## HfZrTi$_{2}$N$_{4}$ (Pmmm), (010) plane strained biaxially by +1.6%
GGA-PBE results
volume: 11 Å³ per atom